| compound | system | method | remark | average Bader charge on the bonded N neighbours prior to recoil [e] |
|---|---|---|---|---|
| rearranged form of amorphous Si3N4 with NH2 and NH, then modified (added HF: 6.9 per nm²) | recoil ejection of SiF2(NH2)(NH3) from the surface, kick along the outward normal to the group fragment of 1 Si, 2 F, 2 N and 5 H as a whole, which has 1 Si-N bond to the surface and whose Si lies 1.24 Å below the highest atom, 1.16 nm² cell at 0 K | r2SCAN | a learned potential made the glass | -1.99 |